r2SCAN+rVV10 predicts that Al3Sc6In2GaN12 in No. 2 (remark: doubtful: it includes the strain energy of another functional's geometry) has a mixing energy relative to AlSc2InN4 and AlSc2GaN4 in the P2/m structure of 6.935 meV per atom.